Simulation summary

| Compound | Symmetry | System | Functional | Remark | Result |
|---|---|---|---|---|---|
| monoclinic HfO2 | P21/c | interstitial O, net spin 1 μB at charge -1 and 0 μB at charge -2 | r2SCAN + one-dimensional multiphonon theory with HSE06 coupling | one charge is never the lowest (negative U); from an extrapolated curve; such values missed their lab check badly, and real capture can be far faster | direct multiphonon-emission cross section for conduction-band electron capture at 300 K, q = -1 1.3e-20 cm² |
| 4H-SiC | - | interstitial Pt atom, overall spin moment 0 μB when the defect charge is +2, 1 μB when it is +1 | r2SCAN + one-dimensional multiphonon theory with HSE06 coupling | such values missed their lab check badly, and real capture can be far faster | hole capture cross section by direct multiphonon emission at 300 K for the defect in charge state +1 7.9e-18 cm² |
| β-Si3N4 | - | Ge dopant on a N site, on N bonded to 3 Si at 1.73 Å on average, magnetization 0 μB per cell at charge +1 and 1 μB per cell at charge 0 | HISS + one-dimensional multiphonon theory with HSE06 coupling | one charge is never the lowest (negative U); other routes probably dominate; depends on where the coupling is taken; such values missed their lab check badly, and real capture can be far faster | direct multiphonon-emission cross section for conduction-band electron capture at 300 K, q = +1 1.2e-15 cm² |